Calculated properties

With TASK, we obtain for V_O near the SiO₂/GaN(11̄00) interface (at a depth of 0.7 Å in amorphous SiO₂ from interface 2, with 1 Ga and 1 Si nearest neighbors) (remark: one site in one model; a metastable level in HSE06; not converged with the cell's size; the same calculation in HSE06 missed its lab check) a (+2/+1) charge transition level above the VBM of GaN of 1.31 eV and a (+1/0) charge transition level above the VBM of GaN of 0.83 eV.
Calculations on an N vacancy near the interface of Si₃N₄ deposited on the polar faces of GaN (a-Si₃N₄/GaN(0001̄) N-face, interface 2, 5.3 Å into the a-Si₃N₄, site bonded to 3 Si) with HSE (remark: one site in one model; the glass itself may hold the carrier; this method missed its lab check) yield a (0/-1) charge transition level above the VBM of GaN of 2.61 eV, a conduction band minimum of GaN minus the (0/-1) charge transition level of 0.60 eV, an Et − Ev (0/-1), a-Si₃N₄ of 2.17 eV and a (0/-1) charge transition level below the CBM of amorphous Si₃N₄ of 2.28 eV.
With HSE, we obtain for V_O near the Al₂O₃/GaN(0001) interface (a-Al₂O₃/GaN(0001) Ga-face, interface 1, 4.8 Å into the a-Al₂O₃, site bonded to 3 Al) (remark: one site in one model; a metastable level; not converged with the cell's size; this method missed its lab check) a (+1/0) charge transition level above the VBM of GaN of 1.58 eV, a conduction band minimum of GaN minus the (+1/0) charge transition level of 1.63 eV, an Et − Ev (+1/0), a-Al₂O₃ of 2.50 eV and a (+1/0) charge transition level below the CBM of amorphous Al₂O₃ of 2.93 eV.
Calculations on an N-vacancy defect near the interface of pseudomorphically strained Al₀.₂₅Ga₀.₇₅N on GaN(0001) (1.6 Å into the Al0.25Ga0.75N from interface 2, the N face, (000-1), of GaN against Al0.25Ga0.75N, at a site bonded to 1 Al + 3 Ga) with HSE (remark: one site in one model; a metastable level; this method missed its lab check) yield a (+3/+2) charge transition level above the VBM of GaN of 0.50 eV, a conduction band minimum of GaN minus the (+3/+2) charge transition level of 2.72 eV, a (+3/+2) charge transition level above the VBM of Al₀.₂₅Ga₀.₇₅N of 0.72 eV, a conduction band minimum of Al₀.₂₅Ga₀.₇₅N minus the (+3/+2) charge transition level of 2.99 eV, a (+2/+1) charge transition level above the VBM of GaN of 0.39 eV and a conduction band minimum of GaN minus the (+2/+1) charge transition level of 2.82 eV.